DFT results

β-Si3N4(0001) surface with 6.0 NH2 and 6.0 NH groups per nm², surface Si atom (bonded to 3 N, and to O of the adsorbate; 1.4 Å below the adsorbate-free surface's top heavy atom) beside reacted MeCHO (turned into C2H6NO (with NH2 from the slab, on Si)), areal coverage of 0.67 per square nanometer; r2SCAN on r2SCAN+rVV10 geometries (remark: other products may be lower); Bader charge on Si in the ground state 3.12 e; Bader charge of Si with the core hole (hole charge included) 3.16 e
Mo(110) (clean surface), Si atom (bonded to 4 Mo of the surface) of reacted SiCl2 (split into Si (on Mo) and 2 × Cl (on Mo)), areal coverage of 0.89 per square nanometer; r2SCAN on r2SCAN+rVV10 geometries (remark: other products may be lower); Bader charge on Si in the ground state -0.34 e; Bader charge of Si with the core hole (hole charge included) -0.81 e; change in adsorbate Bader electron population from the ground state to the core-hole state (overestimates electron transfer) 1.46
bare a-Al2O3 surface, Si atom (in SiH3; bonded to 3 H, and to O of the surface) of reacted SiH4 (split into SiH3 (on O) and H (on Al)), areal coverage of 0.90 per square nanometer; r2SCAN on r2SCAN+rVV10 geometries (remark: one small patch, and a learned potential made the glass; other products may be lower); Bader charge on Si in the ground state 2.76 e; Bader charge of Si with the core hole (hole charge included) 2.13 e; change in adsorbate Bader electron population from the ground state to the core-hole state (overestimates electron transfer) 0.28
N2OSi2 [Cmc21], F_O center, in the q = -1 charge state; r2SCAN meta-GGA; Bader atomic charge at a single Si site (distance to defect centre: 1.3 Å) 2.54 e; Bader atomic charge at a single Si site (distance to defect centre: 1.8 Å) 2.16 e; Bader atomic charge at a single N site (distance to defect centre: 2.4 Å) -2.28 e; Bader atomic charge at a single N site (distance to defect centre: 2.5 Å) -2.29 e; Bader atomic charge at a single N site (distance to defect centre: 2.6 Å) -2.29 e; Bader atomic charge at a single N site (distance to defect centre: 2.8 Å) -2.29 e
bare amorphous InGaZnO4, Si atom (in C6H15O3Si; bonded to 3 O, and to O of the surface) of reacted Si(OEt)4 (split into C6H15O3Si (on O and Zn) and C2H5O (on Zn)), coverage 0.86 per nm²; r2SCAN on r2SCAN+rVV10 geometries (remark: one small patch, and a learned potential made the glass; other products may be lower); Bader charge on Si in the ground state 3.19 e; Bader charge of Si with the core hole (hole charge included) 3.39 e; change in adsorbate Bader electron population from the ground state to the core-hole state (overestimates electron transfer) 0.28
α-quartz O2Si [P3221], F_i–S_O, charge +1, atom: Si with 3 O at 1.58 to 1.59 Å and 1 S at 2.23 Å, 2.2 Å from the defect; r2SCAN meta-GGA; ground-state Bader charge of Si 3.13 e; change in Si Bader charge relative to the perfect crystal -0.10 e
pristine GaAs (110) facet, Si atom (in C3H9Si; bonded to 3 C, and to As of the surface) of the adsorbed product of the step SiMe3(NMe2) → SiMe3* + NMe2*, areal coverage of 0.74 per square nanometer; r2SCAN on r2SCAN+rVV10 geometries (remark: the product may have lower forms); Bader charge on Si in the ground state 2.56 e; Bader charge of Si with the core hole (hole charge included) 1.39 e; change in adsorbate Bader electron population from the ground state to the core-hole state (overestimates electron transfer) 0.84
Ir(111) (clean surface), Si atom (bonded to N and 3 C) of intact adsorbed SiMe3(NMe2), areal coverage of 0.98 per square nanometer; r2SCAN on r2SCAN+rVV10 geometries; Bader charge on Si in the ground state 2.83 e; Bader charge of Si with the core hole (hole charge included) 2.03 e; change in adsorbate Bader electron population from the ground state to the core-hole state (overestimates electron transfer) 0.39
4H-CSi, Ru_i center, 4H polytype, charge +2, atom: Si with 4 C at 1.77 to 2.01 Å and 1 Ru at 2.16 Å, 2.2 Å from the defect; r2SCAN meta-GGA; ground-state Bader charge of Si 2.66 e; change in Si Bader charge relative to the perfect crystal -0.07 e
Si(100)-(2×1), with one H on each dimer atom, surface Si atom (bonded to H and 2 Si, and to Cl of the adsorbate; 0.1 Å above the adsorbate-free surface's top heavy atom) beside reacted ClF3 (split into Cl (on Si) and 3 × F (on Si)), coverage 0.85 per nm²; r2SCAN on r2SCAN+rVV10 geometries (remark: other products may be lower); Bader charge on Si in the ground state 1.34 e; Bader charge of Si with the core hole (hole charge included) 0.21 e
bare NiSi(010), in the setting Pnma, whose b is the shortest axis, Si atom (in Cl3Si; bonded to 3 Cl, and to Si of the surface) of reacted SiCl4 (split into Cl3Si (on Ni and Si) and Cl (on Si)), coverage 0.89 per nm²; r2SCAN on r2SCAN+rVV10 geometries (remark: the thin slab distorts; the surface is metastable, as it has a lower form; other products may be lower); Bader charge on Si in the ground state 1.74 e; Bader charge of Si with the core hole (hole charge included) 1.17 e; change in adsorbate Bader electron population from the ground state to the core-hole state (overestimates electron transfer) 0.80
adsorbate-free (111) surface of CoSi2 with Si/Co/Si as its top three atomic layers, surface Si atom (bonded to 3 Co and 2 Si, and to N of the adsorbate; 0.1 Å above the adsorbate-free surface's top heavy atom; one of 3 alike) beside intact adsorbed Hf(NEtMe)4, areal coverage of 0.91 per square nanometer; r2SCAN on r2SCAN+rVV10 geometries; Bader charge on Si in the ground state 0.91 e; Bader charge of Si with the core hole (hole charge included) 0.06 e
Si atom dissolved interstitially in amorphous Ti38B25N37, relaxation started from the biggest holes in the network, averaged over sites; r2SCAN meta-GGA (remark: a learned potential made the glass); net Bader charge on Si in the relaxed resting position 1.94 e; VB(Si), relaxed site 8.2 Å3; magnetic moment of Si at its equilibrium site 0.0 μ_B; nearest-neighbor distance of Si in the relaxed structure 1.75 Å
Ru [P63/mmc], cleavage through a sheet of Si on Ru sites in the (0001) plane, 3.95 Si per nm² or 1 per 4 primitive cells of the plane, neutral cell, cut between atomic planes 2.13 Å apart, with Si in the crystal before cleaving; r2SCAN meta-GGA; q_Bader(Si) 0.44 e; shortest silicon-ruthenium distance 2.632 Å; length increase ΔL perpendicular to the sheet -0.07 Å
B2Ti [P6/mmm], Si_B center; r2SCAN meta-GGA; q_Bader(Si) 1.08 e; Si site moment, m(Si) 0.0 μ_B; relaxation volume 9.2 Å3; shortest silicon-boron distance 1.90 Å; shortest silicon-titanium distance 2.44 Å
Si0.5Ge0.5(100)-(2×1) with the dangling bond of every dimer atom saturated by one H, surface Si atom (bonded to 2 Si and Ge, and to O of the adsorbate; 1.0 Å below the adsorbate-free surface's top heavy atom) beside reacted MoO2Cl2 (split into Cl2HMoO (with H from the slab, on Ge) and O (on Si)), areal coverage of 0.82 per square nanometer; r2SCAN on r2SCAN+rVV10 geometries (remark: one random arrangement of the alloy; other products may be lower); Bader charge on Si in the ground state 0.96 e; Bader charge of Si with the core hole (hole charge included) -0.07 e
(-111)-oriented monoclinic HfO2 after surface hydroxylation (2.3 × 10¹⁴ terminal and 2.3 × 10¹⁴ bridging OH groups/cm²), Si atom (bonded to 4 F, and to 2 O of the surface) of intact adsorbed SiF4, areal coverage of 0.76 per square nanometer; r2SCAN on r2SCAN+rVV10 geometries; Bader charge on Si in the ground state 3.29 e; Bader charge of Si with the core hole (hole charge included) 3.51 e; change in adsorbate Bader electron population from the ground state to the core-hole state (overestimates electron transfer) 0.40
bare NiAl(110), Si atom (in H7NSi3; bonded to 3 H and N) of reacted trisilylamine (split into H7NSi3 (on Al and Ni) and 2 × H (on Ni)), coverage 1.08 per nm²; r2SCAN on r2SCAN+rVV10 geometries (remark: other products may be lower); Bader charge on Si in the ground state 2.71 e; Bader charge of Si with the core hole (hole charge included) 1.94 e; change in adsorbate Bader electron population from the ground state to the core-hole state (overestimates electron transfer) 0.73
Si atom dissolved interstitially in amorphous MoN, relaxation started from the biggest holes in the network, averaged over sites; r2SCAN meta-GGA (remark: a learned potential made the glass); net Bader charge on Si in the relaxed resting position 2.44 e; VB(Si), relaxed site 5.7 Å3; magnetic moment of Si at its equilibrium site 0.0 μ_B; nearest-neighbor distance of Si in the relaxed structure 1.74 Å
Si atom dissolved interstitially in amorphous TaC, relaxation started from the biggest holes in the network, averaged over sites; r2SCAN meta-GGA (remark: a learned potential made the glass); QTAIM charge of Si at the saddle point of the hop with the smallest migration barrier 0.98 e; volume enclosed by the zero-flux surfaces around Si at the lowest-barrier hop's saddle point 12.1 Å3; magnetic moment of Si at the easiest hop's saddle 0.0 μ_B; NN distance of Si (saddle point, lowest-barrier hop) 1.92 Å